When zinc germanium nitride in P-4m2 is calculated with DFT-r2SCAN, the heat of formation is -0.27 eV/atom.

We ran r2SCAN+U on K2CuMoF6 in P-3m1 and found that its heat of formation is -2.49 eV/atom.

We ran DFT-PBE on Mn3Fe in P63/mmc and found that its heat of formation is 0.05 eV/atom.

When K2WO3S in C2/m is calculated with DFT-HSE06, the heat of formation is -1.92 eV/atom.

We ran DFT-r2SCAN on Ca7UGe8 in Cmm2 and found that its heat of formation is -0.69 eV/atom.

We ran r2SCAN+rVV10 on CrMoO(PO4) in C2/c and found that its heat of formation is -2.12 eV/atom.

We ran r2SCAN+rVV10 on stannite-type Cu2ZnSiTe4 and found that its heat of formation is -0.21 eV/atom.

When Ni4MnO5 in C2/m is calculated with r2SCAN+U, the heat of formation is -1.38 eV/atom.

When NaIr3B2 in P6/mmm is calculated with DFT-r2SCAN, the heat of formation is -0.33 eV/atom.

We ran DFT-r2SCAN on V2MoO6 in P42/mnm and found that its heat of formation is -2.45 eV/atom.

We ran DFT-r2SCAN on ordered Mg0.8Zn0.2Zr in P4mm and found that its heat of formation is -0.07 eV/atom.

When CsReO3S in Pnma is calculated with DFT-r2SCAN, the heat of formation is -1.72 eV/atom.

When SrNi5GeP2 in Cmcm is calculated with DFT-r2SCAN, the heat of formation is -0.67 eV/atom.

When La5Mn2Si2H10 in I4/mmm is calculated with DFT-r2SCAN, the heat of formation is -0.70 eV/atom.

When Rb2GeS3 in C2/m is calculated with r2SCAN+rVV10, the heat of formation is -1.12 eV/atom.

We ran DFT-r2SCAN on NaRuF6 in F-43m and found that its heat of formation is -2.23 eV/atom.

When Ba2Be2O3Te in R32 is calculated with DFT-PBE, the heat of formation is -2.49 eV/atom.

We ran r2SCAN+U on Rb4Mn3F11 in P4mm and found that its heat of formation is -2.98 eV/atom.

When SrSc2F8 in C2/m is calculated with DFT-r2SCAN, the heat of formation is -4.25 eV/atom.

When Ni3RhBe4 in Im-3m is calculated with DFT-PBE, the heat of formation is -0.54 eV/atom.

We ran DFT-HSE06 on Na2PuF6 in P-3 and found that its heat of formation is -3.42 eV/atom.

When TlGa2F7 in I4/mmm is calculated with DFT-r2SCAN, the heat of formation is -2.52 eV/atom.

When Ba2AgBi in Fm-3m is calculated with DFT-r2SCAN, the heat of formation is -0.79 eV/atom.

When Au2AsS2 in P-1 is calculated with r2SCAN+rVV10, the heat of formation is -0.04 eV/atom.